Simulation summary

When a neutral vacant nitrogen site in MgAlON (Pca2$_1$) (nitrogen-rich environment) is calculated with r2SCAN meta-GGA, the E$_{form}$ is 5.90 eV. We ran r2SCAN with HSE06 band edges on potassium replacing barium in cubic BaF$_2$ (remark: further charges may be stable) and found that its emission linewidth at room temperature for electron capture by the 0 charge state is 1.01 eV. We ran r2SCAN meta-GGA on VCr$_2$C$_2$ (130) (Cmcm) (top layer V, then C) and found that its E$_{vac}$ − E$_F$ is 4.38 eV. When Na$_2$Te (110) (Fm$\bar{3}$m) (top layer Na$_2$Te, then Na$_2$Te) is calculated with r2SCAN+rVV10, the outward displacement of the outermost Te atoms relative to the slab centre is -0.04 Å and the outward displacement of the outermost Na atoms relative to the slab centre is -0.11 Å. We ran r2SCAN with HSE06 band edges on a vacant fluorine site in ZnWO$_3$F$_2$ (Cmcm) (under the most favorable growth conditions for the defect) (remark: further charges may be stable) and found that its formation energy ΔE$_f$ with the Fermi level at the center of the bandgap is -0.43 eV. We ran r2SCAN meta-GGA on CaSiP$_2$ (001) (I$\bar{4}$2d) (top layer half a plane of P, then CaSi) and found that its outward displacement of the outermost P atoms relative to the slab centre is -0.28 Å. We ran r2SCAN+rVV10 with HSE06 band edges on fluorine replacing selenium in CsCdAsSe$_3$ (P2$_1$/c) (on the 4e position, fractional coordinates 0.21, 0.11, 0.47) (remark: further charges may be stable) and found that its zero-phonon line energy E$_{ZPL}$ for capture of a hole by the defect with charge -1 is 1.51 eV, its lattice relaxation energy for hole capture by the -1 charge state is 0.69 eV, its mean energy of the phonons coupled to hole capture by a centre of charge -1 is 17 meV, its HR factor S, lower limit (h⁺ capture, charge state -1) is 41.1, its crossing-point barrier for nonradiative multiphonon hole capture by the center in charge state -1 is 0.25 eV and its vertical emission energy for radiative hole capture by the -1 state is 0.83 eV. We ran r2SCAN+rVV10 on C$_8$H$_7$NdO$_9$ (010) (P$\bar{1}$) (top layer Nd, then HO$_3$) (remark: 4f levels left out) and found that its position of filled surface states above the valence band edge is 0.51 eV and its isotropic surface stress f (tensile positive) is 0.6 N/m. When carbon replacing nitrogen in Ca$_4$TiN$_4$ (P$\bar{1}$) (Wyckoff 2i, x = 0.12, y = 0.17, z = 0.57, growth conditions giving the defect its lowest formation energy) is calculated with r2SCAN with HSE06 band edges, the energy of formation for net charge +1 with the electron chemical potential at the VBM is 0.98 eV, the energy of formation for net charge 0 with the electron chemical potential at the VBM is 1.63 eV and the energy of formation for net charge -1 with the electron chemical potential at the VBM is 2.99 eV. We ran r2SCAN+rVV10 on ZnMn$_2$Te$_4$ (Fd$\bar{3}$m) and found that its total DOS at the Fermi energy calculated with SOC is 0.40 per eV per atom. When hafnium replacing aluminum in Al$_7$BN$_8$ (Cm) (on the 4b lattice site at 0.34, 0.24, 0.17) is calculated with DD-RSH-CAM, the emission linewidth at room temperature for hole capture by the 0 charge state is 0.75 eV. We ran r2SCAN+rVV10 on CdIn$_4$P$_4$Se (11$\bar{2}$0) (R3m) (top layer CdIn$_4$P$_4$Se, then CdIn$_4$P$_4$Se) and found that its outward displacement of the outermost P atoms relative to the slab centre is 0.21 Å, its outward displacement of the outermost In atoms relative to the slab centre is -0.47 Å, its outward displacement of the outermost Cd atoms relative to the slab centre is -0.33 Å and its outward displacement of the outermost Se atoms relative to the slab centre is 0.33 Å.